Computed values

Au2CdSiSe2STe (Cm) / HSE06 / highest zone-centre vibration of the computed cell: 508.3 cm⁻¹ / energy of mixing from Au2CdSiS3Te and Au2CdSiSe3Te in the Cm structure: 0.760 meV/atom
ordered CsBr0.75I0.25 (Cmmm) / PBEsol / highest zone-centre vibration of the computed cell: 79.51 cm⁻¹
Cs2AgTlCl5F (I4mm) / r²SCAN / highest zone-centre vibration of the computed cell: 336.9 cm⁻¹
Ta3NbAs2P2 (Cm) / r²SCAN / highest zone-centre vibration of the computed cell: 395.4 cm⁻¹ / energy of mixing from Nb2AsP and Ta2AsP in the Cm structure: -0.199 meV/atom
LuHf3Pd4 (Cm) / MACE-MPA-0 (machine-learned potential) / highest zone-centre vibration of the computed cell: 158.2 cm⁻¹ / energy of mixing from LuPd and HfPd in the Cmcm structure: 28.13 meV/atom
Ba2SrCu6Ga3 (C2/m) / r²SCAN / highest zone-centre vibration of the computed cell: 222.6 cm⁻¹ / energy of mixing from BaCu2Ga and SrCu2Ga in the R-3m structure: 3.371 meV/atom
TlHS (P-1) / r2SCAN+D3(BJ) / highest zone-centre vibration of the computed cell: 4352 cm⁻¹
BaSrCa2Sb2 (I4mm) / PBEsol / highest zone-centre vibration of the computed cell: 223.7 cm⁻¹ / energy of mixing from SrCaSb and BaCaSb in the I4/mmm structure: 4.439 meV/atom
cesium metaphosphate (Immm) / PBEsol / highest zone-centre vibration of the computed cell: 1247 cm⁻¹
Bi3SbO8 (P-1) / r²SCAN / highest zone-centre vibration of the computed cell: 726.5 cm⁻¹ / energy of mixing from BiO2 and SbO2 in the C2/c structure: -106.1 meV/atom
1T-hafnium diselenide / rev-vdW-DF2 / highest zone-centre vibration of the computed cell: 214.9 cm⁻¹
BeInAlS4 (I-4) / r²SCAN / highest zone-centre vibration of the computed cell: 529.5 cm⁻¹